{"formula": "NH adsorbate on a clean NiAl(110) substrate", "case": "1.08 intact molecules per nm²", "xc": "rev-vdW-DF2", "shortest bond from adsorbate N to surface Al [Å]": 1.89}